HSE06 on r2SCAN+rVV10 geometries gives an 8-layer stack of BN in Ab Bc Ca Ab Bc Ca Ab Bc stacking (stacking notation starts at the bottom, capitals mark anions) (remark: not checked against measurements) a layer-resolved VBM weight (layer 6, numbered bottom to top) of 0.00 %, a layer-resolved VBM weight (layer 7, numbered bottom to top) of 0.00 %, a layer-resolved VBM weight (layer 8, numbered bottom to top) of 0.00 %, an EC(M) − E_vac,top of -0.877 eV, a layer-projected weight of the conduction band minimum (CBM) on layer 1 from the bottom of 0.00 % and a layer-projected weight of the conduction band minimum (CBM) on layer 2 from the bottom of 0.00 %. HSE06 on r2SCAN+rVV10 geometries predicts that a 6-layer stack of InSe in AbbA BccB AbbA BccB AbbA BccB stacking (stacking notation starts at the bottom, capitals mark anions) (remark: not checked against measurements) has a layer-resolved VBM weight (layer 6, numbered bottom to top) of 7 %, a conduction band minimum at Γ relative to the top vacuum level of -4.469 eV, a layer-projected weight of the conduction band minimum (CBM) on layer 1 from the bottom of 10 %, a layer-projected weight of the conduction band minimum (CBM) on layer 2 from the bottom of 18 %, a layer-projected weight of the conduction band minimum (CBM) on layer 3 from the bottom of 23 % and a layer-projected weight of the conduction band minimum (CBM) on layer 4 from the bottom of 23 %. HSE06 on r2SCAN+rVV10 geometries gives an 8-layer stack of WSe2 in AbA BcB CaC AbA BcB CaC AbA BcB stacking (sites lettered from the bottom, anions in capitals) (remark: not checked against measurements) a layer-resolved VBM weight (layer 6, numbered bottom to top) of 31 %, a layer-resolved VBM weight (layer 7, numbered bottom to top) of 41 %, a layer-resolved VBM weight (layer 8, numbered bottom to top) of 14 %, a conduction band minimum at 0.56 of the way along Γ–K relative to the top vacuum level of -3.840 eV, a layer-projected weight of the conduction band minimum (CBM) on layer 1 from the bottom of 21 % and a layer-projected weight of the conduction band minimum (CBM) on layer 2 from the bottom of 36 %. HSE06 on r2SCAN+rVV10 geometries gives a 6-layer stack of H-MoTe2 in AbA BcB CaC AbA BcB CaC stacking (stacking notation starts at the bottom, capitals mark anions) (remark: not checked against measurements) a layer-resolved VBM weight (layer 6, numbered bottom to top) of 99 %, a conduction band minimum at 0.60 of the way along Γ–K relative to the top vacuum level of -3.983 eV, a layer-projected weight of the conduction band minimum (CBM) on layer 1 from the bottom of 27 %, a layer-projected weight of the conduction band minimum (CBM) on layer 2 from the bottom of 40 %, a layer-projected weight of the conduction band minimum (CBM) on layer 3 from the bottom of 23 % and a layer-projected weight of the conduction band minimum (CBM) on layer 4 from the bottom of 8 %. HSE06 on r2SCAN+rVV10 geometries gives a 6-monolayer-thick MoS₂ film with AbA/BcB/CaC/AbA/BcB/CaC stacking order (stacking notation starts at the bottom, capitals mark anions) (remark: not checked against measurements) a layer-resolved VBM weight (layer 6, numbered bottom to top) of 14 %, an E_CBM at K w.r.t. the vacuum above the top surface of -4.470 eV, a layer-projected weight of the conduction band minimum (CBM) on layer 1 from the bottom of 100 %, a layer-projected weight of the conduction band minimum (CBM) on layer 2 from the bottom of 0.00 %, a layer-projected weight of the conduction band minimum (CBM) on layer 3 from the bottom of 0.00 % and a layer-projected weight of the conduction band minimum (CBM) on layer 4 from the bottom of 0.00 %. rev-vdW-DF2 with spin-orbit coupling gives a 6-layer stack of MoSe2 in AbA BcB AbA BcB AbA BcB stacking (sites lettered from the bottom, anions in capitals) (remark: not checked against measurements) a layer-resolved VBM weight (layer 6, numbered bottom to top) of 3 %, a conduction band minimum at 0.56 of the way along Γ–K relative to the top vacuum level of -4.357 eV, a layer-projected weight of the conduction band minimum (CBM) on layer 1 from the bottom of 6 %, a layer-projected weight of the conduction band minimum (CBM) on layer 2 from the bottom of 15 %, a layer-projected weight of the conduction band minimum (CBM) on layer 3 from the bottom of 30 % and a layer-projected weight of the conduction band minimum (CBM) on layer 4 from the bottom of 24 %.